DFT results

With r2SCAN, we obtain for CuLa3Sn3 in C2/m, no. 12 an intraband plasma frequency of 1.52 eV, a root-mean-square Fermi velocity of 2.43 ×10⁵ m/s, a ρ0λ product of 56.6 ×10⁻¹⁶ Ω m², a smallest principal plasma frequency of 1.26 eV, a ħω_p (max) of 1.83 eV and a ρλ along the most favorable axis of 40.0 ×10⁻¹⁶ Ω m². With r2SCAN, we obtain for CaLa2Zn2 in P4/mbm, no. 127 a site-resolved magnetic moment (Ca) of 0.11 Bohr magnetons and a site-resolved magnetic moment (La) of 0.18 Bohr magnetons. With r2SCAN, we obtain for Ca2Ga4Mg3 in Cmce, no. 64 a density of states at the Fermi level of 0.37 per eV per atom. Calculations on Mg3Ir3Ga2B in P-62m with r2SCAN yield an elastic stiffness C11 of 273 GPa, an elastic stiffness C12 of 113 GPa, an elastic stiffness C13 of 112 GPa, an elastic stiffness C33 of 178 GPa and an elastic stiffness C44 of 71.7 GPa. Calculations on TaFe2 in P63/mmc with r2SCAN yield an interband contribution to ε2 at 0.5 eV of 73, an interband contribution to ε2 at 0.75 eV of 52, an interband contribution to ε2 at 1 eV of 43, an interband contribution to ε2 at 1.25 eV of 34, an interband contribution to ε2 at 1.5 eV of 31 and an interband contribution to ε2 at 2 eV of 33. With r2SCAN+rVV10, we obtain for In10PtS10 in Pbam, no. 55 an average Bader charge of Pt of -1.29 e, an average Bader charge of In of 1.10 e and an average Bader charge of S of -0.97 e. With r2SCAN, we obtain for CrNbTa4 in P4/mmm, no. 123 a niobium electric field gradient (Vzz) of 2.11 ×10²¹ V/m², an EFG asymmetry (Nb) of 0.00, a size of the Nb NMR quadrupolar coupling CQ of 16.3 MHz, a max. NQR freq. (Nb) of 2.72 MHz, a chromium electric field gradient (Vzz) of -0.63 ×10²¹ V/m² and an EFG asymmetry (Cr) of 0.00. Calculations on O8W3 in P2/c, no. 13 with r2SCAN+U yield a theoretical minimum direct energy gap of 1.58 eV and a theoretical energy gap including spin-orbit interaction of 1.47 eV.